DFT results

Within a collision-limit estimate on r2SCAN-D4//PBE0-D3(BJ), the gas-phase reaction SrBr2 → SrBr + Br (remark: not checked against measurements) is found to have an upper-bound log10 k(p→∞) at 200 °C, with k in s⁻¹ of -30.9, an upper-bound log10 k(p→∞) at 300 °C, with k in s⁻¹ of -22.8 and an upper-bound log10 k(p→∞) at 400 °C, with k in s⁻¹ of -17.1.

Within a collision-limit estimate on ωB97M(2)//PBE0-D3(BJ), the gas-phase reaction AlEt3(CO) → AlEt3 + CO (remark: not checked against measurements; at the collision or kT/h limit) is found to have an upper-bound log10 k(p→∞) at 200 °C, with k in s⁻¹ of 13.0.

Within a collision-limit estimate on ωB97M-V//PBE0-D3(BJ), the gas-phase reaction Ir(C5Me5)(chd) → Ir(C5Me5) + chd (chd: 1,3-cyclohexadiene) (remark: not checked against measurements) is found to have an upper-bound log10 k(p→∞) at 200 °C, with k in s⁻¹ of -28.1, an upper-bound log10 k(p→∞) at 300 °C, with k in s⁻¹ of -19.4 and an upper-bound log10 k(p→∞) at 400 °C, with k in s⁻¹ of -13.3.

the gas-phase reaction Ga(nPr)Cl2 → GaCl2 + nPr was studied in a collision-limit estimate on ωB97M(2)//PBE0-D3(BJ) (remark: not checked against measurements), where its upper-bound log10 k(p→∞) at 200 °C, with k in s⁻¹ equals -14.6, its upper-bound log10 k(p→∞) at 300 °C, with k in s⁻¹ equals -8.6 and its upper-bound log10 k(p→∞) at 400 °C, with k in s⁻¹ equals -4.4.

Within a collision-limit estimate on PBE0-D3(BJ), the gas-phase reaction As(NHtBu)3 → As(NHtBu)2 + NHtBu (remark: not checked against measurements) is found to have an upper-bound log10 k(p→∞) at 200 °C, with k in s⁻¹ of -7.0, an upper-bound log10 k(p→∞) at 300 °C, with k in s⁻¹ of -2.0 and an upper-bound log10 k(p→∞) at 400 °C, with k in s⁻¹ of 1.6.

the gas-phase reaction V(SH)4 → V(SH)3 + SH was studied in a collision-limit estimate on CCSD(T)//PBE0-D3(BJ) (remark: not checked against measurements; a large T1 diagnostic), where its upper-bound log10 k(p→∞) at 200 °C, with k in s⁻¹ equals -10.7, its upper-bound log10 k(p→∞) at 300 °C, with k in s⁻¹ equals -5.6 and its upper-bound log10 k(p→∞) at 400 °C, with k in s⁻¹ equals -2.1.

the gas-phase reaction NiCl2(NH2Me) → NiCl2 + MeNH2 was studied in a collision-limit estimate on CCSD(T)//PBE0-D3(BJ) (remark: not checked against measurements; the program warned about an electronic state), where its upper-bound log10 k(p→∞) at 200 °C, with k in s⁻¹ equals 0.0, its upper-bound log10 k(p→∞) at 300 °C, with k in s⁻¹ equals 2.9 and its upper-bound log10 k(p→∞) at 400 °C, with k in s⁻¹ equals 5.0.

the gas-phase reaction La(iBu)3 → La(iBu)2 + iBu was studied in a collision-limit estimate on r2SCAN-D4//PBE0-D3(BJ) (remark: not checked against measurements), where its upper-bound log10 k(p→∞) at 200 °C, with k in s⁻¹ equals -7.4, its upper-bound log10 k(p→∞) at 300 °C, with k in s⁻¹ equals -2.4 and its upper-bound log10 k(p→∞) at 400 °C, with k in s⁻¹ equals 1.1.

Within a collision-limit estimate on ωB97M(2)//PBE0-D3(BJ), the gas-phase reaction Sc(tBu)3 → Sc(tBu)2 + tBu (remark: not checked against measurements) is found to have an upper-bound log10 k(p→∞) at 200 °C, with k in s⁻¹ of -7.7, an upper-bound log10 k(p→∞) at 300 °C, with k in s⁻¹ of -2.8 and an upper-bound log10 k(p→∞) at 400 °C, with k in s⁻¹ of 0.7.

the gas-phase reaction Hf(CH2Ph)(NMe2)3 → Hf(NMe2)3 + CH2Ph was studied in a collision-limit estimate on r2SCAN-D4//PBE0-D3(BJ) (remark: not checked against measurements), where its upper-bound log10 k(p→∞) at 200 °C, with k in s⁻¹ equals -10.3, its upper-bound log10 k(p→∞) at 300 °C, with k in s⁻¹ equals -5.0 and its upper-bound log10 k(p→∞) at 400 °C, with k in s⁻¹ equals -1.2.

Within a collision-limit estimate on r2SCAN-D4//PBE0-D3(BJ), the gas-phase reaction SnMe3(acac) → SnMe2(acac) + Me (acac: acetylacetonato) (remark: not checked against measurements) is found to have an upper-bound log10 k(p→∞) at 200 °C, with k in s⁻¹ of -9.1, an upper-bound log10 k(p→∞) at 300 °C, with k in s⁻¹ of -4.3 and an upper-bound log10 k(p→∞) at 400 °C, with k in s⁻¹ of -0.9.

Within a collision-limit estimate on ωB97M-V//PBE0-D3(BJ), the gas-phase reaction Si(NMe2)3(OtBu) → Si(NMe2)2(OtBu) + NMe2 (remark: not checked against measurements) is found to have an upper-bound log10 k(p→∞) at 200 °C, with k in s⁻¹ of -26.1, an upper-bound log10 k(p→∞) at 300 °C, with k in s⁻¹ of -18.0 and an upper-bound log10 k(p→∞) at 400 °C, with k in s⁻¹ of -12.2.